We ran HSE06 on orthorhombic Sr4SbBr5 (#71) and found that its theoretical band gap is 2.1 eV.